Calculations on a Ga atom (bonded to 4 O; 3.96 Å from the defect) at interstitial H (charge -1; as H on metal; nearest metals In at 1.7 Å, Ga at 3.1 Å, Ga at 3.5 Å, Zn at 3.7 Å and Ga at 3.7 Å) in amorphous InGaZnO4 of low density (5.24 g/cm³) with r²SCAN (remark: not checked against measurements; a learned potential made the glass; usually not the lowest form at this charge; without the cell's charged background, about 0.2 eV higher per unit of positive charge; with the core hole its sign may differ) yield an initial-state Ga 1s core-level shift (CLS) from the mean Ga binding energy in the defect-free film of -0.39 eV and an initial-state gallium 1s core-electron binding energy minus that of the same atom without the defect of -0.05 eV.